Simulation summary

Calculations on marcasite FeTe2 (Pnnm) with LAK (remark: in its own antiferromagnetic order) yield a magnetic moment of 0.00 μB/atom.
With BEEF-vdW, we obtain for GdRh2Si2 (I4/mmm) (remark: in its own antiferromagnetic order) a magnetic moment of 0.00 μB/atom.
Calculations on CdCl2-type NiI2 (R-3m) with r²SCAN+D3 (remark: in its own antiferromagnetic order) yield a magnetic moment of 0.00 μB/atom.
With r²SCAN+D3, we obtain for orthorhombic CrB (remark: in its own antiferromagnetic order) a magnetic moment of 0.00 μB/atom.